Calculated properties

rVV10 predicts that CsRbMgH4 (space group Cmcm) (remark: doubtful: it includes the strain energy of another functional's geometry) has a formation energy from the elements of -0.34 eV/atom.

PBEsol gives ordered In<sub>2</sub>Al<sub>0.5</sub>Ga<sub>2.5</sub>As<sub>4</sub>Bi (space group C2) (+1.5% shear strain between [010] and [100]) a computed bandgap of 0.00 eV.

HSE06 predicts that ordered Cs<sub>0.5</sub>Rb<sub>1.5</sub>PdH<sub>4</sub> (space group P-4) (at 4 GPa) has a computed smallest valence-to-conduction band gap at the same k-point of 4.323 eV and an orientationally averaged effective hole mass (harmonic average) of 1.618 m_e.

HSE06 gives ordered Hf<sub>0.5</sub>Zr<sub>0.5</sub>SiO<sub>4</sub> (space group P-42m) a threshold energy for strong absorption (10 per micrometer) of 6.672 eV, a reflectivity at 589 nm of 11.08 %, a refractive index n (λ = 589 nm) of 1.998, an extinction coefficient k at 589 nm of 0.000, a refractive index n (λ = 193 nm) of 2.364 and an extinction coefficient k at 193 nm of 0.122.